Computed values

Compound; Symmetry; System; Theory; Remark; Result
Sc4CoNi2; R-3m; (0001)-oriented surface; DFT (r2SCAN); on (0001), C next to Sc, H to Ni and Sc; "barrier to splitting adsorbed CH4 in r2SCAN 0.85 eV; barrier to splitting gaseous CH4 in r2SCAN 0.66 eV; energy of CH4's fragments side by side in r2SCAN -0.35 eV; transition-state energy for splitting CH4 in r2SCAN 0.66 eV"
ZrFe2Si2; I4/mmm; (001) surface; DFT (r2SCAN); on the Zr side of (001), next to Zr; "barrier to splitting adsorbed CH4 in r2SCAN 1.07 eV; barrier to splitting gaseous CH4 in r2SCAN 0.87 eV; energy of CH4's fragments side by side in r2SCAN -0.01 eV; transition-state energy for splitting CH4 in r2SCAN 0.87 eV"
hafnium diarsenide (HfAs2); Pnma; (210)-oriented surface; DFT (r2SCAN); on (210), C next to Hf, H to As and Hf; "barrier to splitting adsorbed CH4 in r2SCAN 1.09 eV; barrier to splitting gaseous CH4 in r2SCAN 0.804 eV; transition-state energy for splitting CH4 in r2SCAN 0.80 eV"
In5As3Se3; Pmm2; (110)-oriented surface; DFT (r2SCAN); on (110), C next to In, H to In and Se; "barrier to splitting adsorbed CH4 in r2SCAN 1.80 eV; barrier to splitting gaseous CH4 in r2SCAN 1.659 eV; transition-state energy for splitting CH4 in r2SCAN 1.66 eV"
LaZn3Si; I4mm; (112)-oriented surface; DFT (r2SCAN); on the Si side of (112), C next to La, H to La and Si; "barrier to splitting adsorbed CH4 in r2SCAN 1.49 eV; barrier to splitting gaseous CH4 in r2SCAN 1.263 eV; transition-state energy for splitting CH4 in r2SCAN 1.26 eV"
TiRh8; I4/mmm; (301)-oriented surface; DFT (r2SCAN); on (301), next to Rh; "barrier to splitting adsorbed CH4 in r2SCAN 0.65 eV; barrier to splitting gaseous CH4 in r2SCAN 0.521 eV; transition-state energy for splitting CH4 in r2SCAN 0.52 eV"
KGaSb4; Pnma; (101) surface; DFT (r2SCAN); on (101), next to Sb; "barrier to splitting adsorbed CH4 in r2SCAN 2.49 eV; barrier to splitting gaseous CH4 in r2SCAN 2.337 eV; energy of CH4's fragments side by side in r2SCAN 0.71 eV; transition-state energy for splitting CH4 in r2SCAN 2.34 eV"
MnPt6Cu; Fm-3m; (111)-oriented surface; DFT (r2SCAN); on the Pt3Cu side of (111), next to Pt; "barrier to splitting adsorbed CH4 in r2SCAN 0.77 eV; barrier to splitting gaseous CH4 in r2SCAN 0.687 eV; transition-state energy for splitting CH4 in r2SCAN 0.69 eV"
SrPd4Pb2; I4/mcm; (100) surface; DFT (r2SCAN); on (100), C next to Pd and Sr, H to Pd; "barrier to splitting adsorbed CH4 in r2SCAN 1.42 eV; barrier to splitting gaseous CH4 in r2SCAN 1.211 eV; energy of CH4's fragments side by side in r2SCAN 0.80 eV; transition-state energy for splitting CH4 in r2SCAN 1.21 eV"
CuGa2AsS2; I-4m2; (001) surface; DFT (r2SCAN); on (001), C next to Cu, H to Cu and S; "barrier to splitting adsorbed CH4 in r2SCAN 2.15 eV; barrier to splitting gaseous CH4 in r2SCAN 2.085 eV; transition-state energy for splitting CH4 in r2SCAN 2.08 eV"
Sc4Ni3Ir; Pmmm; (001)-oriented surface; DFT (r2SCAN); on the second side of (001), C next to Sc, H to Ni and Sc; "barrier to splitting adsorbed CH4 in r2SCAN 0.61 eV; barrier to splitting gaseous CH4 in r2SCAN 0.484 eV; transition-state energy for splitting CH4 in r2SCAN 0.48 eV"
La3Cu3In; Cmcm; (130)-oriented surface; DFT (r2SCAN); on (130), C next to La, H to Cu and La; "barrier to splitting adsorbed CH4 in r2SCAN 0.83 eV; barrier to splitting gaseous CH4 in r2SCAN 0.613 eV; energy of CH4's fragments side by side in r2SCAN -0.59 eV; transition-state energy for splitting CH4 in r2SCAN 0.61 eV"
ordered Hf0.8Zr0.2C; I4/m; (310)-oriented surface; DFT (r2SCAN); on (310), C next to Hf, H to C and Hf; "barrier to splitting adsorbed CH4 in r2SCAN 1.24 eV; barrier to splitting gaseous CH4 in r2SCAN 1.115 eV; transition-state energy for splitting CH4 in r2SCAN 1.11 eV"
Pt5Ge2; C2/c; (100)-oriented surface; DFT (r2SCAN); on (100), next to Pt; "barrier to splitting adsorbed CH4 in r2SCAN 1.21 eV; barrier to splitting gaseous CH4 in r2SCAN 1.132 eV; energy of CH4's fragments side by side in r2SCAN 0.77 eV; transition-state energy for splitting CH4 in r2SCAN 1.13 eV"
Heusler Ni2NbGa; Fm-3m; (110) surface; DFT (r2SCAN); on (110), C next to Nb, H to Nb and Ni; "barrier to splitting adsorbed CH4 in r2SCAN 0.70 eV; barrier to splitting gaseous CH4 in r2SCAN 0.395 eV; energy of CH4's fragments side by side in r2SCAN -0.61 eV; transition-state energy for splitting CH4 in r2SCAN 0.39 eV"
LiMnSiO4; Cmcm; (110)-oriented surface; DFT (r2SCAN); on (110), C next to Mn, H to Mn and O; "barrier to splitting adsorbed CH4 in r2SCAN 1.54 eV; barrier to splitting gaseous CH4 in r2SCAN 1.413 eV; transition-state energy for splitting CH4 in r2SCAN 1.41 eV"
SrAuP; P63/mmc; (10-12) surface; DFT (r2SCAN); on (10−12), C next to Sr, H to P and Sr; "barrier to splitting adsorbed CH4 in r2SCAN 1.49 eV; barrier to splitting gaseous CH4 in r2SCAN 1.308 eV; transition-state energy for splitting CH4 in r2SCAN 1.31 eV"
InGa2Sb3; Cc; (010)-oriented surface; DFT (r2SCAN); on (010), C next to Ga, H to Ga and Sb; "barrier to splitting adsorbed CH4 in r2SCAN 1.95 eV; barrier to splitting gaseous CH4 in r2SCAN 1.863 eV; energy of CH4's fragments side by side in r2SCAN 0.83 eV; transition-state energy for splitting CH4 in r2SCAN 1.86 eV"
SrZnIn3; I4mm; (112) surface; DFT (r2SCAN); on the Zn side of (112), C next to Zn, H to In and Zn; "barrier to splitting adsorbed CH4 in r2SCAN 1.89 eV; barrier to splitting gaseous CH4 in r2SCAN 1.715 eV; transition-state energy for splitting CH4 in r2SCAN 1.71 eV"
HfZr2Si2; P4/mbm; (211)-oriented surface; DFT (r2SCAN); on (211), next to Hf and Zr; "barrier to splitting adsorbed CH4 in r2SCAN 0.50 eV; barrier to splitting gaseous CH4 in r2SCAN 0.01 eV; energy of CH4's fragments side by side in r2SCAN -1.22 eV; transition-state energy for splitting CH4 in r2SCAN 0.01 eV"
Ta3Ni4; I4/mmm; (110)-oriented surface; DFT (r2SCAN); on (110), C next to Ta, H to Ni and Ta; "barrier to splitting adsorbed CH4 in r2SCAN 0.65 eV; barrier to splitting gaseous CH4 in r2SCAN 0.417 eV; transition-state energy for splitting CH4 in r2SCAN 0.42 eV"
zinc-blende cadmium(II) telluride; -; (110)-oriented surface; DFT (r2SCAN); on (110), C next to Cd, H to Cd and Te; "barrier to splitting adsorbed CH4 in r2SCAN 2.40 eV; barrier to splitting gaseous CH4 in r2SCAN 2.298 eV; transition-state energy for splitting CH4 in r2SCAN 2.30 eV"
Dy2Co2Ga; Immm; (001)-oriented surface; DFT (r2SCAN); on (001), C next to Dy, H to Co and Dy; "barrier to splitting adsorbed CH4 in r2SCAN 0.95 eV; barrier to splitting gaseous CH4 in r2SCAN 0.81 eV; energy of CH4's fragments side by side in r2SCAN -0.89 eV; transition-state energy for splitting CH4 in r2SCAN 0.81 eV"
A15 Nb3Os; -; (100)-oriented surface; DFT (r2SCAN); on the Nb2Os side of (100), next to Nb; "barrier to splitting adsorbed CH4 in r2SCAN 0.38 eV; barrier to splitting gaseous CH4 in r2SCAN 0.185 eV; energy of CH4's fragments side by side in r2SCAN -0.80 eV; transition-state energy for splitting CH4 in r2SCAN 0.18 eV"